Computed values

Calculations on a Zn atom (bonded to 4 O; 3.98 Å from the defect) at an O vacancy holding one H (charge -1; as H on metal; the missing O was bonded to 3 In; nearest metals In at 1.6 Å, In at 1.9 Å, In at 2.1 Å, Zn at 3.0 Å and Zn at 3.3 Å) in InGaZnO4 (amorphous, low density, 4.75 g/cm³) with HSE06 on r2SCAN geometries (remark: such values missed their lab check; a learned potential made the glass; it may ionize in a larger cell; metals trap two of the electrons, and in HSE06 such forms are almost never as stable as charge +1) yield a QCC C_Q for Zn-67 of 27.2 MHz.